Sc3Si5 on Si, doped to 3 × 10²⁰ cm⁻³ by our DFT code (r²SCAN) => depth of the electron chemical potential in the slab's own bands 0.00 eV, log10 of the n-type specific contact resistance -9.37 Ω cm², common logarithm of the p-contact specific contact resistance -8.13 Ω cm²
A-type CoSi2/Si with B on 2/3 of the sites in plane 2 at a doping level of 2 × 10²⁰/cm³ by VASP (PBE) => depth of the electron chemical potential in the slab's own bands 0.00 eV, log10 of the n-type specific contact resistance -8.45 Ω cm², common logarithm of the p-contact specific contact resistance -8.97 Ω cm²
type-A NiSi2 on silicon with platinum first at the interface and a substrate doping of 3 × 10²⁰ cm⁻³ by VASP (PBE) => depth of the electron chemical potential in the slab's own bands 0.00 eV, log10 of the n-type specific contact resistance -8.99 Ω cm², common logarithm of the p-contact specific contact resistance -8.99 Ω cm²